Si: silicon with 1 In and 2 Si added, in charge state +2, structure 469f5a | PBEsol | energy relative to the starting structure 2.38 eV